Formula  Symmetry  System  Method  Remark  Surface energy [J/m²]
NbPt2Pd6  C2/m  (001) surface, 5.9 Å film  SCAN+rVV10  doubtful: it includes the strain energy of another functional's geometry  1.92
V₂RuBaO₈  P-3m1  (10-10) face, 4.8 Å slab  DFT-PBEsol  -  1.36
PdMoTi₂  Fm-3m  (110) face, 11.0 Å slab  PET-MAD-S 1.6 (machine-learned potential)  -  2.54
InIr  C2/m  (100) face, 12.0 Å slab  PET-OMAD-S (machine-learned potential)  -  1.66